First-principles data

## HfS2 (space group P-3m1), 1T polytype, in tension along [2-1-10], other stresses relaxed
optB88-vdW results
remark: not checked against measurements; in r2SCAN+rVV10 an instability sets in before the peak
engineering tensile strain at peak stress: 24.6 %

## NbC (space group Fm-3m), [110] tensile deformation with full transverse and shear relaxation
RPBE results
remark: not checked against measurements; in r2SCAN an instability sets in before the peak
engineering tensile strain at peak stress: 37.5 %

## TiAl (space group P4/mmm), L1_0, uniaxial tensile stress along [110] with the remaining stress components relaxed to zero
r²SCAN results
remark: not checked against measurements; in r2SCAN an instability sets in before the peak
engineering tensile strain at peak stress: 13.9 %

## AlP (space group F-43m), in tension along [100], other stresses relaxed
RPBE results
remark: not checked against measurements; in r2SCAN an instability sets in before the peak
engineering tensile strain at peak stress: 35 %